{"formula": "Sc4CoRu7Sb4", "sg": "P-43m", "case": "double counting: fixed, bands: r2scan, kelvin: 600", "xc": "r2SCAN+DMFT at 600 K with a fixed double counting", "share of the density of states projected onto magnetic ions at the poorer gap edge in dynamical mean-field theory (0 if there is no gap or a wide band sets it) [%]": 0.00}
{"formula": "trigonal SiB2O5", "sg": "#152", "case": "no spin", "xc": "r2SCAN+rVV10", "bulk modulus B [GPa]": 40}
{"formula": "HoCoB5O10", "sg": "P21/c", "xc": "r2SCAN+U", "formation enthalpy [eV/atom]": -2.77}
{"formula": "monoclinic Zn3NiTe5", "sg": "#4", "xc": "r2SCAN+rVV10", "remark": "the magnetic order is undecided", "net magnetization [μ_B/atom]": 0.00}
{"formula": "monoclinic Fe11Ti4O20", "sg": "#15", "xc": "r2SCAN+U", "maximum on-site magnetic moment [μB]": 3.96}
{"formula": "rhombohedral NaBiReTcO6", "sg": "#146", "xc": "r2SCAN", "net magnetization [μ_B/atom]": 0.00}
{"formula": "orthorhombic BeMnF6", "sg": "#44", "xc": "r2SCAN+U", "first-stage gravimetric F2 release capacity [%]": 10.7}
{"formula": "cubic K2SiH6", "xc": "r2SCAN", "ρ_calc [g/cm3]": 1.60, "E_hull (compound itself excluded from the hull) [meV per atom]": -84, "cohesive energy (E_coh) [eV/atom]": 2.52}
{"formula": "hexagonal Ca5V3O13", "sg": "#176", "xc": "r2SCAN", "ρ_calc [g/cm3]": 3.21, "E_hull (compound itself excluded from the hull) [meV per atom]": 9, "cohesive energy (E_coh) [eV/atom]": 5.94}
{"formula": "orthorhombic W2MnB2", "sg": "#65", "xc": "r2SCAN", "maximum on-site magnetic moment [μB]": 2.69, "magnetisation μ_0M [T]": 0.00, "absolute spin polarisation at the Fermi level [%]": 0.00, "energy by which FM order is favored over the best competing order [meV per magnetic atom]": -24}
{"formula": "trigonal Gd3Ga5O12", "sg": "#164", "xc": "r2SCAN", "maximum on-site magnetic moment [μB]": 6.84, "magnetisation μ_0M [T]": 0.00, "energy by which FM order is favored over the best competing order [meV per magnetic atom]": -6}
{"formula": "trigonal GaNbSbO5", "sg": "#164", "xc": "r2SCAN+rVV10", "ρ_calc [g/cm3]": 5.07, "E_hull (compound itself excluded from the hull) [meV per atom]": 282, "cohesive energy (E_coh) [eV/atom]": 5.35, "Fermi-level density of states [per eV per atom]": 0.17}